DFT results

Task: estimate the r2SCAN + Boltzmann transport result for bcc Mo(111) roughened by 0.5 monolayer of its own atoms on random lattice sites (mean of 2 samples, 155 Å² surface cell) (remark: this method missed its lab check).
Answer: 1 - p (0 for a specular surface) 0.859 and surface-scattering contribution to the resistivity–thickness product per surface, thick-film limit 9.92 μΩ cm nm

Q: What does ωB97M-V//ωB97X-D3(BJ) give for electron attachment to an isolated AlCl(SH) molecule with dissociation into neutral AlCl and the SH⁻ anion (remark: not checked against measurements)?
A: The thermodynamic threshold (T = 0 K) is -0.42 eV.

Q: What does r2SCAN give for Pb on Al's site in α-Al2O3 (R-3c)?
A: The d<sub>NN</sub>(Pb–O) at q = +1 is 2.01 angstrom, the Pb off-site displacement, q = +1 is 0.18 angstrom, the d<sub>NN</sub>(Pb–O) at q = 0 is 2.08 angstrom, the Pb off-site displacement, q = 0 is 0.36 angstrom, the d<sub>NN</sub>(Pb–O) at q = -1 is 2.16 angstrom and the Pb off-site displacement, q = -1 is 0.48 angstrom.

Task: estimate the r2SCAN result for an In atom (bonded to 5 O at 2.07 to 2.33 Å) (the lower in coupling of 2 such) in a-InGaZnO<sub>4</sub> (cooling rate 270 K/ps) (defect-free, quenched sample 4) (remark: such values missed their lab check, which had only other elements; a learned potential made the glass).
Answer: ¹¹⁵In quadrupolar coupling constant C_Q 151 MHz and EFG tensor asymmetry 0.83

Task: estimate the PBEsol on HSE06 geometries result for an O self-interstitial adjacent to an O self-interstitial in α-quartz SiO<sub>2</sub> (P3<sub>2</sub>21) (charge 0, spin 1, about C1 symmetry, nucleus: O with 1 O at 1.20 Å, part of the defect, 1.2 Å from the atom with the most spin).
Answer: ¹⁷O A<sub>iso</sub> -11.3 MHz, axial component of the ¹⁷O hyperfine tensor, (A∥ − A<sub>iso</sub>)/2 41.2 MHz, eQV_zz/h at the ¹⁷O nucleus -8.63 MHz and net spin within the atom's Voronoi cell 0.909 electrons

Q: What does rev-vdW-DF2 give for NH<sub>2</sub> adlayer on the Ru(10-15) surface (1.35 nm² cell) (remark: a forced packing, past saturation)?
A: The average formation energy per adsorbate at a coverage of 16.2 nm⁻², relative to gas-phase NH<sub>3</sub> and H<sub>2</sub> is 0.09 eV.

Task: estimate the r2SCAN+rVV10 result for a C atom (in C8H10O2Ru; bonded to 2 H, C and Ru; one of 2 alike) of the adsorbed product of the step Ru(dmbd)(CO)3 → Ru(dmbd)(CO)2* + CO* (dmbd = 2,3-dimethylbutadiene) on bare Al(111) (coverage 0.91 per nm²) (remark: the product may have lower forms).
Answer: shortest C–H bond length 1.08 angstrom, longest C–H bond 1.09 angstrom, bond distance R(C–C) 1.43 angstrom, bond length d(C-Ru) 2.28 angstrom and vertical distance above the highest heavy atom of the adsorbate-free surface 3.2 angstrom

Task: estimate the r2SCAN result for cubic RuAl (Pm-3m) (in shear on (112) along [11-1], other stresses relaxed) (remark: run without spin, though a magnetic state lies lower at the highest stress).
Answer: energy increase ΔE relative to the unsheared crystal at 1.4% shear strain 0.8 meV per atom, energy increase ΔE relative to the unsheared crystal at 3.5% shear strain 5.2 meV per atom, energy increase ΔE relative to the unsheared crystal at 7% shear strain 21.3 meV per atom, energy increase ΔE relative to the unsheared crystal at 10.5% shear strain 48.6 meV per atom, energy increase ΔE relative to the unsheared crystal at 14% shear strain 87.1 meV per atom and energy increase ΔE relative to the unsheared crystal at 17.5% shear strain 135.6 meV per atom